Simulation summary

At the r²SCAN+rVV10 level, an F atom (bonded to N; one of 3 alike) of intact adsorbed NF3 on monoclinic ZrO2(-111) hydroxylated to 4.5 bridged OH groups/nm² (coverage 0.75 per nm²) (remark: at best metastable, as a reacted form is lower) shows a length of the F–N bond of 1.38 angstrom and a perpendicular height above the outermost heavy atom of the adsorbate-free substrate of 1.6 angstrom.